Computed values

Within r2SCAN+rVV10, Sc$_2$S$_3$ (P$\bar{3}$m1, no. 164) (at 600 kelvin) is found to have a median velocity of phonons carrying heat along the worst-conducting direction of 2.7 km s⁻¹ and a median heat-carrier lifetime in the least thermally conductive direction of 33 ps. Within r²SCAN, KPrF$_4$ (Pnma, no. 62) (at 300 kelvin) is found to have a median velocity of phonons carrying heat along the worst-conducting direction of 1.8 km s⁻¹ and a median heat-carrier lifetime in the least thermally conductive direction of 11 ps. Within r2SCAN+rVV10, PdTi$_2$S$_6$ (P$\bar{1}$, no. 2) (at 600 kelvin) is found to have a median velocity of phonons carrying heat along the best-conducting direction of 2.9 km s⁻¹ and a median heat-carrier lifetime in the most thermally conductive direction of 3.2 ps. Within r²SCAN, SrCuScS$_3$ (Cmcm, no. 63) (at 300 kelvin) is found to have a median velocity of phonons carrying heat along the best-conducting direction of 2.4 km s⁻¹ and a median heat-carrier lifetime in the most thermally conductive direction of 5.0 ps.